Calculated properties

- InAl3As3Sb (R3m), (11-20) surface, 6.3 Å film: SCAN+rVV10 (remark: doubtful: it includes the strain energy of another functional's geometry) surface energy σ 0.8 J/m2
- Ti$_{4}$Al$_{3}$ (P6$_{3}$/m), (0001) facet, 4.5 Å film: PET-MAD-S 1.6 (machine-learned potential) surface energy σ 1.8 J/m2
- CuMoO$_{4}$-III, substitutional vanadium impurity at the copper site, 1 in 4: r2SCAN (remark: not the ground state) electronic DOS in a window of about ±0.4 eV centered on the Fermi energy 0.231 states/eV per atom, M$_{tot}$ per cell 0.000 Bohr magnetons, largest single-site spin moment (m$_{max}$) 0.916 Bohr magnetons
- La$_{2}$PdCu$_{3}$Ge$_{4}$ (P$\bar{4}$m2), neutral antisite palladium on the copper sublattice (5-fold site), 30-atom cell, from the pure elements: BEEF-vdW (remark: doubtful: it includes the strain energy of another functional's geometry) formation enthalpy -0.6 eV
- Mn$_{2}$As$_{2}$O$_{7}$ (C2/m), (110) facet, 10.4 Å film: LDA (remark: not the ground state) magnetization M 0.9 μB/atom
- MgRhZn (I4/mmm), (001) facet, 20.4 Å film: HSE06 (remark: doubtful: it includes the strain energy of another functional's geometry) surface energy σ 0.8 J/m2
- ordered Al$_{2}$Te$_{1.5}$S$_{0.5}$Se (Cm): PBEsol electron effective mass 0.38 m0
- ordered GaTe$_{0.25}$Se$_{0.5}$S$_{0.25}$ (Pm): r²SCAN+D3(BJ) compression modulus 27 GPa
- Cd3Hg5Te8 (Cm), neutral H interstitial, 32-atom cell, from the pure elements: SevenNet-0 (machine-learned potential) formation enthalpy 0.7 eV
- ordered In$_{0.25}$Ga$_{0.75}$P$_{0.25}$As$_{0.75}$ (R3m), (11$\bar{2}$0) facet, 8.1 Å film: r2SCAN VBM depth below vacuum 5.3 eV
- BaMg2FeH8 (P-3m1), (10-10) surface, 3.9 Å film: HSE06 surface energy σ 0.5 J/m2
- Fe$_{13}$Co$_{2}$Pt (P4/mmm): PBEsol M$_{tot}$ per cell 36.39 Bohr magnetons, largest single-site spin moment (m$_{max}$) 2.607 Bohr magnetons